First-principles data

formula  space group  system  theory  remark  result
ZrTi2Re8Al  No. 156  -  OFR2  doubtful: it includes the strain energy of another functional's geometry  mixing energy relative to Ti3Re8Al and Zr3Re8Al in the P3m1 structure -3.509 meV per atom
V2CS  No. 166  -  r2SCAN+D3(BJ)  -  density of states within about 0.4 eV of the Fermi energy 0.648 states/eV per atom
Zr3GeO8  No. 121  tellurium at the germanium position (TeGe), 1 in every 4 substituted  HSE12  -  calculated widest band gap in the vicinity of the Fermi level 3.934 eV; calculated energy of the lowest unoccupied state relative to the highest occupied state 3.934 eV
Si5C7  No. 25  neutral silicon antisite on the carbon site (SiC) (site 6 of 7), Si-rich limit, 48-atom supercell  r2SCAN-L  doubtful: it includes the strain energy of another functional's geometry  ΔEf 1.63 eV
TiNbCN  No. 109  (110) surface, t_film = 9.2 Å  BEEF-vdW  -  density of states within about 0.2 eV of the Fermi energy 0.326 states/eV per atom
MnAlB  No. 12  (010) surface, t_film = 7.3 Å  r2SCAN+rVV10  -  net spin moment 0.52 μB/atom
PuGe3  No. 221  silicon at the germanium position (SiGe), dopant: Si, 16.7%  DFT (r2SCAN)  not the ground state  density of states within about 0.4 eV of the Fermi energy 0.892 states/eV per atom; spin polarization near EF 43.62 %; net spin magnetization integrated over the cell 9.681 Bohr magnetons; maximum local spin moment 4.852 Bohr magnetons
Na2CdSiSe4  I-42m  neutral Cu interstitial, 32-atom cell  DFT (r2SCAN)  -  largest atomic shift in the host crystal 1.159 Å
ScCu5  No. 216  lutetium at the scandium position (LuSc), 1 in every 4 substituted  DFT (PBEsol)  -  substitution energy -0.07 eV
TiNb2Ru4Al  R-3m  neutral Ru vacancy (next to 3 Al, 4 Nb and 1 Ti), 32-atom cell, from the pure elements  DFT (r2SCAN)  -  ΔEf 1.74 eV
Sc6RhAs2  P31m  -  r2SCAN+SOC  -  density of states within about 0.4 eV of the Fermi energy 1.079 states/eV per atom
Na2MnTiS4  No. 10  -  v2-sregTM  -  density of states within about 0.4 eV of the Fermi energy 0.315 states/eV per atom; maximum local spin moment 4.120 Bohr magnetons
ordered SnGe0.5Si1.5N4  No. 8  sulfur at the nitrogen position (SN) (site 1 of 6), 1 in every 16 substituted  hybrid DFT (HSE06)  -  calculated widest band gap in the vicinity of the Fermi level 1.034 eV; calculated energy of the lowest unoccupied state relative to the highest occupied state 0.000 eV
B2 PdCu  No. 221  cadmium at the copper position (CdCu), 1 in every 16 substituted  DFT (r2SCAN)  doubtful  density of states within about 0.4 eV of the Fermi energy 0.739 states/eV per atom
NbSn2Te4Se2  No. 12  -  HSE06+D3(BJ)  -  density of states within about 0.4 eV of the Fermi energy 0.284 states/eV per atom
Mg6ZrO8  No. 225  sulfur at the oxygen position (SO) (5-fold site), 1 in every 32 substituted  MACE-MPA-0+D3(BJ) (machine-learned potential)  -  substitution energy 3.94 eV
NiAuIn2  -  (11-20) film, about 8 Å thick, with Sn for the outermost In  MGGAC  -  work function φ 4.66 eV
NbRh  No. 123  lithium at the niobium position (LiNb), 1 in every 16 substituted  DFT (r2SCAN)  -  density of states within about 0.4 eV of the Fermi energy 0.823 states/eV per atom
Ba3Ti2MnO9  No. 164  -  DFT (r2SCAN)  -  maximum local spin moment 2.628 Bohr magnetons
MgPd8  No. 139  (100) surface, t_film = 12.4 Å  r2SCAN+SOC  -  work function φ 4.63 eV
In6Al7  R-3m  (10-11) surface, 9.5 Å film  HISS  -  calculated VBM–CBM gap 0.00 eV
Nb5WMn4  No. 123  (101) surface, t_film = 12.0 Å  DFT (PBEsol)  -  work function φ 4.18 eV
Na2B2Se7  No. 2  neutral selenium vacancy (VSe) (site 2 of 4), 44-site supercell, all Δμ = 0 relative to the elemental phases  r2SCAN+rVV10  doubtful: it includes the strain energy of another functional's geometry  ΔEf 0.97 eV
Mg2SnZnO4  No. 6  neutral zinc antisite on the magnesium site (ZnMg) (site 1 of 2), 32-site supercell, all Δμ = 0 relative to the elemental phases  AM05  doubtful: it includes the strain energy of another functional's geometry  ΔEf 2.39 eV
Ti2VC3  No. 139  (100) surface, t_film = 6.0 Å  PBEsol+DMFT  -  long-time d-shell moment in the paramagnet (maximum over sites) 0.204 Bohr magnetons; largest instantaneous d-shell moment m_inst 1.740 Bohr magnetons; quasiparticle mass renormalisation 1.138
BaCrO4  Pnma  (100) surface, 13.5 Å film  DFT (r2SCAN)  -  ionization energy 5.75 eV
YAg5Al7  No. 5  cadmium at the aluminum position (CdAl) (next to 6 Ag, 7 Al and 1 Y), 1 in every 14 substituted  DFT (PBEsol)  -  substitution energy 0.06 eV
TiCu2  No. 63  (010) surface, t_film = 9.0 Å  SCAN+rVV10  -  work function φ 4.71 eV
TaWS4  No. 187  -  r2SCAN+rVV10  -  density of states within about 0.4 eV of the Fermi energy 0.333 states/eV per atom
CsCl-type TiRu  -  niobium at the ruthenium position (NbRu), dopant: Nb, 25%  optPBE-vdW  -  density of states within about 0.4 eV of the Fermi energy 0.863 states/eV per atom
Zr2Co3Si4  No. 14  tantalum at the zirconium position (TaZr), 1 in every 8 substituted  DFT (PBEsol)  -  density of states within about 0.4 eV of the Fermi energy 0.539 states/eV per atom
Ba2SeTe  P4/mmm  neutral Ba vacancy (next to 4 Se and 2 Te), 32-atom cell, from the pure elements  DFT (r2SCAN)  -  ΔEf 7.14 eV